Sr2Mg14Ga3 in R-3m by DFT-PBEsol => mass density 2.72 g/cm^3, N(E_F) 0.38 per eV per atom
Ca5CuBi3 in P63/mcm by r2SCAN+rVV10 => net magnetic moment μ 0.00 Bohr magnetons per atom
TlSCN (thallium thiocyanate) in Pbcm by r2SCAN+rVV10 => enthalpy of formation -0.01 eV per atom; vs measured: formation enthalpy = 6.8 kcal/mol (single crystal, 298 K)
Y2ZnSi3 in P-6m2 by DFT-PBEsol => electrical resistivity of a square nanowire 8 nm wide at 300 K 38.4 micro-ohm cm